{"compound": "trigonal InFeVBr6", "space_group": "#149", "method": "GGA-PBEsol", "remark": "not the ground state", "density of states within about 0.2 eV of the Fermi level [states/eV per atom]": 1.275, "spin polarisation near the Fermi level [%]": -3.54, "shear modulus (Hill average) [GPa]": 8.61, "Young's modulus (Hill average) [GPa]": 22.10, "elastic constant C11 [GPa]": 44.23, "elastic constant C12 [GPa]": 17.86}
{"compound": "trigonal SrNi2Sb2", "space_group": "#164", "method": "GGA-PBEsol", "theoretical band gap [eV]": 0.00}